Calculated properties

r²SCAN predicts that TiTaNbN3 (P3m1) (at 3 GPa) has a volume of 10 Å³ per atom. MACE-MPA-0 (machine-learned potential) predicts that Ba2CoZnSe6 (Fm-3m) (remark: without LO-TO splitting) has a highest Γ-point phonon frequency of 182 cm-1. M06-SX gives Mg3Cd2ZnSe6 (P3m1, no. 156) a calculated VBM–CBM gap of 2.3 eV. HSE06+D3 predicts that AuCN (P6mm, no. 183) has a volume of 18 Å³ per atom. r²SCAN+rVV10 predicts that Ni2AgAl4 (R3m, no. 160) has a density of states N(E) averaged over approximately EF ± 0.2 eV of 0.407 states/eV per atom. HSE06 predicts that L10 VRh (pressurized to 3 GPa) has a density of states N(E) averaged over approximately EF ± 0.2 eV of 0.764 states/eV per atom and a mean Fermi speed of 6.062 10⁵ m/s. PET-MAD-S 1.6 (machine-learned potential) gives Li2CdSiTe4 (I-42m, no. 121) a c44 of 15.35 GPa, a polycrystalline Poisson's ratio ν (Hill average) of 0.301, a polycrystalline longitudinal elastic wave velocity vl of 3.216 km/s, a vt (polycrystal) of 1.716 km/s and a Debye temperature ΘD from the average sound velocity of 182.9 K. LDA+U predicts that Ba3Ti2O7 (Imm2, no. 44) (-3% isotropic strain within the (010) plane) has a reciprocal of the direction-averaged inverse hole effective mass of 1.474 m0. r²SCAN+rVV10 predicts that C4Cl3CoO4Ge (R3, no. 146) (pressurized to 2 GPa) has a volume of 17 Å³ per atom. TM gives Ba2Sr2Se3Te (I4/mmm, no. 139) (pressurized to 2 GPa) a conduction-band effective mass of 0.38 m0. PET-OMat-S (machine-learned potential) gives Co3Pd2Si5 (P4/mmm, no. 123) a compression modulus of 162 GPa. r²SCAN+rVV10 predicts that Mg2Pb4I11Br (Pm, no. 6) has a compression modulus of 15 GPa. MACE-MPA-0 (machine-learned potential) gives NpAu2Ge2 (I4/mmm, no. 139) (remark: not the ground state; without LO-TO splitting) a highest Γ-point phonon frequency of 261 cm-1. HSE06+D3(BJ) predicts that C12H10Cl2HgN2O4 (P-1) (at 1.5 GPa) has a calculated smallest direct gap of 3.186 eV. r²SCAN gives Y6Al2CN (P4/mmm, no. 123) a D_calc of 4.526 g/cc, an avg. NN distance rNN of 2.604 Å, a cell length a of 4.828 Å, a unit-cell parameter c of 9.656 Å and a mean bond length between the Al site and its 12 nearest neighbours of 3.414 Å. mBEEF gives wurtzite MnS (pressurized to 1.5 GPa) (remark: not the ground state) a maximum atom-resolved spin moment of 4.514 Bohr magnetons. Experiment gives MnS (wurtzite, P63mc) at ambient pressure an ordered moment of 5 μB (for Mn).